Simulation summary

Ga1 In1 O4 Zn1 in P2/m, #10, Li_Zn-N_O pair, Ga and Zn ordered in rows, charge +1, spin 1/2, on the O site with 2 Ga and 2 Zn at a mean 2.03 Å, about C1 symmetry, nucleus: In with 6 O at 2.09 to 2.28 Å, 3.02 Å from the atom with the most spin by HSE06 (remark: this charge is never the stable one; the isotropic part lacks core polarization) → A(¹¹⁵In) principal value (smallest in magnitude) -31.2 MHz, ¹¹⁵In A-tensor principal component (middle in magnitude) -33.5 MHz, ¹¹⁵In hyperfine A-tensor eigenvalue with the largest absolute value -33.8 MHz
cubic In2O3, Vac_O defect, charge +1, spin 1/2, about C1 symmetry, nucleus: In with 6 O at 2.13 to 2.22 Å, 6.74 Å from the atom with the most spin by HSE06 (remark: probably depends on the cell's size; the isotropic part lacks core polarization) → A(¹¹⁵In) principal value (smallest in magnitude) 167 MHz, ¹¹⁵In A-tensor principal component (middle in magnitude) 167 MHz, ¹¹⁵In hyperfine A-tensor eigenvalue with the largest absolute value 172 MHz